According to r2SCAN, LaNi₂Sn [R-3m] has a ΔHf of -0.47 eV atom⁻¹.